Formula & Space group & Theory & Magnitude of e²qQ/h at the Ga site [MHz] & Frequency of the uppermost Ga NQR line [MHz] & Main component V_zz of the EFG tensor at Sn [×10²¹ V/m²] & Sn-site field-gradient asymmetry parameter \\
\hline
Hf-Ga-Sn compound HfGaSn & Cmcm & DFT-r2SCAN & 27.1 & 14.4 & -11.9 & 0.28 \\